Calculated properties

[r2SCAN+D4] triclinic niobium trisulfide, (001) face: surface energy per unit area = 0.14 J/m2
[r²SCAN] Li2AuAl in F-43m, No. 216, (111) face: surface energy per unit area = 0.79 J/m2
[r2SCAN+rVV10] B2As3S2 in P3, (0001) surface: surface energy per unit area = 0.12 J/m2
[r²SCAN] Pd2Sn3 in P63/mmc, No. 194, (10-11) face: surface energy per unit area = 0.88 J/m2